Computed values

At the r2SCAN level, an O atom (bonded to 2 In, 1 Ga and 1 Zn; to 2 In and 1 Zn without the defect; 3.42 Å from the defect) at interstitial H (charge -1; as a hydroxyl; nearest metals Ga at 2.5 Å, Zn at 2.7 Å, In at 3.0 Å, In at 3.2 Å and Zn at 3.6 Å) in amorphous InGaZnO4 (remark: not checked against measurements; a learned potential made the glass; metals trap two of the electrons, and in HSE06 such forms are almost never as stable as charge +1; includes a lasting rearrangement of the glass; without the cell's charged background, about 0.2 eV higher per unit of positive charge; with the core hole its sign may differ) shows an initial-state O 1s binding-energy shift (relative to its element's mean in the defect-free film) of 0.13 eV and an initial-state O 1s binding-energy shift (relative to the same atom without the defect) of 0.76 eV.